| Crystal | Case | Functional | Remark | Result |
|---|---|---|---|---|
| [Hf(OH)4(H2O)2](aq) + H4SiO4(aq) = [Hf(H3SiO4)(OH)3(H2O)2](aq) + H2O | ligand, in any protonation state: silicate | r2SCAN-D4/SMD//B3LYP-D4 with no outer waters | not checked against measurements, and ωB97M-V/SMD's mean absolute error on binding constants is 8.1 log units | log10 equilibrium constant (25 °C) 4.1 |
| [NbO(OH)3(H2O)2](aq) + NH2OH(aq) = [NbO(NH2OH)(OH)3(H2O)](aq) + H2O | ligand, in any protonation state: hydroxylamine | ωB97M-V/SMD//B3LYP-D4 with 12 explicit outer waters | not checked against measurements, and ωB97M-V/SMD's mean absolute error on binding constants is 1.8 log units | log10 equilibrium constant (25 °C) 4.3; standard molar Gibbs energy of reaction at 25 °C -24.6 kJ/mol |
| [TaO(OH)3(H2O)2](aq) + C2H8O7P2 ⇌ [Ta(C2H6O7P2)(OH)3(H2O)](aq) + 2 H2O | ligand, in any protonation state: 1-hydroxyethane-1,1-diphosphonate | ωB97M-V/SMD//B3LYP-D4 with 12 explicit outer waters | not checked against measurements, and ωB97M-V/SMD's mean absolute error on binding constants is 1.8 log units | log10 equilibrium constant (25 °C) 11.5; standard molar Gibbs energy of reaction at 25 °C -65.5 kJ/mol |
| the aqueous equilibrium [Zr(OH)2(H2O)6]²⁺ + Cl⁻ + H⁺ ⇌ [ZrCl(OH)(H2O)6]²⁺ + H2O | - | ωB97M-V/C-PCM//B3LYP-D4 with no outer waters and a literature proton hydration energy | not checked against measurements, and ωB97M-V/SMD's mean absolute error on binding constants is 8.1 log units | log10 equilibrium constant (25 °C) 0.3 |
| the aqueous equilibrium [Ge(HO2)(OH)5]²⁻ + H2O2 ⇌ [Ge(HO2)2(OH)4]²⁻ + H2O | ligand, in any protonation state: peroxide | DLPNO-CCSD(T)/CBS//B3LYP-D4 plus ωB97M-V/SMD solvation with no outer waters | not checked against measurements, and ωB97M-V/SMD's mean absolute error on binding constants is 8.1 log units | log10 equilibrium constant (25 °C) 3.8 |
| [Hf(OH)4(H2O)2](aq) + C2H5NO2(aq) = [Hf(C2H5NO2)(OH)4(H2O)](aq) + H2O | ligand, in any protonation state: glycinate | ωB97M-V/SMD//B3LYP-D4 with 12 explicit outer waters | not checked against measurements, and ωB97M-V/SMD's mean absolute error on binding constants is 1.8 log units | log10 equilibrium constant (25 °C) 1.8; standard molar Gibbs energy of reaction at 25 °C -10.4 kJ/mol |
| aqueous equilibrium [Hf(OH)4(H2O)2] + NO3⁻ + H⁺ ⇌ [Hf(NO3)(OH)3(H2O)3] | ligand, in any protonation state: nitrate | DLPNO-CCSD(T)/CBS//B3LYP-D4 plus ωB97M-V/SMD solvation with no outer waters and a literature proton hydration energy | not checked against measurements, and ωB97M-V/SMD's mean absolute error on binding constants is 8.1 log units | log10 equilibrium constant (25 °C) 2.0 |
| the aqueous equilibrium [Ti(OH)4(H2O)2] + C6H9NO6 ⇌ [Ti(C6H6NO6)(OH)(H2O)] + 4 H2O | ligand, in any protonation state: nitrilotriacetate | r2SCAN-D4/SMD//B3LYP-D4 with no outer waters | not checked against measurements, and ωB97M-V/SMD's mean absolute error on binding constants is 8.1 log units | log10 equilibrium constant (25 °C) 18.4 |